α-cristobalite SiO2(101) with 4.9 single silanols per nm², band of the C-H stretch of CH2 bonded to C and N (the higher in wavenumber of 2 such; 7 modes per cell) at the reacting site after the step O-H* + Hf(NEt2)4 → O-Hf(NEt2)3* + HNEt2, 1.6 nm² cell | rev-vdW-DF2 (remark: the product may have lower forms) | average length of the stretching bonds: 1.108 Å
aminated monoclinic HfO2(001), with 3.8 bridging NH2 and 3.8 bridging OH per nm², band of the O-H stretch of hydrogen-bonded OH bonded to two Hf (3 modes per cell) at the reacting site before the step N-H* + MoO2Cl2 → N-MoO2Cl* + HCl, 1.1 nm² cell | r2SCAN+rVV10 | average length of the stretching bonds: 0.997 Å | bond-parallel Cartesian force constant k$_{∥}$ between the two bonded atoms: 33.4 eV/Å² | H···O hydrogen-bond length: 1.71 Å
Mo(110) with 0.5 ML O in threefold hollows, (2×1), band of the symmetric C-H stretch of CH3 bonded to N (one mode per cell) at the reacting site after the step SiMe3(NMe2) → SiMe3* + NMe2*, 1.1 nm² supercell | rev-vdW-DF2 (remark: the product may have lower forms) | average length of the stretching bonds: 1.104 Å
Ru(0001) with no preadsorbed species, band of the C-H stretch of CH3 bonded to N (mixed with the antisymmetric C-H stretch of CH3 bonded to N; the 3rd highest in wavenumber of 7 such; one mode per cell) at the reacting site after the step Ta(NMe2)5 → Ta(NMe2)4* + NMe2*, 1.0 nm² supercell | PBEsol (remark: another conformer than in r2SCAN+rVV10; the product may have lower forms) | average length of the stretching bonds: 1.113 Å
β-Si3N4(0001) with 6.0 NH2 and 6.0 NH per nm², band of the antisymmetric C-H stretch of CH2 bonded to C and N (mixed with the C-H stretch of CH3 bonded to N; 2 modes per cell) at the reacting site after the step N-Hf(NH2)(NEtMe)2* + NH3 → N-Hf(NH2)2(NEtMe)* + HNEtMe (earlier: Hf(NEtMe)4 binds at N-H and loses NEtMe as HNEtMe, then NH3 replaces the grafted group's NEtMe with NH2, releasing HNEtMe), 1.5 nm² cell | rev-vdW-DF2 (remark: the product may have lower forms) | average length of the stretching bonds: 1.116 Å
Si(100)-(2×1), with one OH and one H on each dimer, and every OH on the same side of the row, band of the Si-O stretch of OH bonded to Si (3 modes per cell) at the reacting site before the step O-H* + HfCl4 → O-HfCl3* + HCl, 1.2 nm² cell | r2SCAN+rVV10 | average length of the stretching bonds: 1.667 Å | bond-parallel Cartesian force constant k$_{∥}$ between the two bonded atoms: 23.4 eV/Å²
hydroxylated α-Al$_{2}$O$_{3}$(0001) (15.3 bridging OH/nm²), band of the Al-O stretch of OH bonded to two Al (5 modes per cell) at the reacting site before the step O-H* + O-HfCl3* → (O)2HfCl2* + HCl (earlier: HfCl4 binds at O-H and loses Cl as HCl), 1.4 nm² supercell | PBEsol | average length of the stretching bonds: 1.813 Å
amorphous InGaZnO$_{4}$ slab bearing 6.9 OH per square nanometer of surface, band of the Hf-Cl stretch of Cl bonded to Hf (the higher in wavenumber of 2 such; one mode per cell) at the reacting site before the step O-H* + O-HfCl3* → (O)2HfCl2* + HCl (earlier: HfCl4 binds at O-H and loses Cl as HCl), 1.2 nm² supercell | PBEsol (remark: one small patch, and a learned potential made the glass) | average length of the stretching bonds: 2.317 Å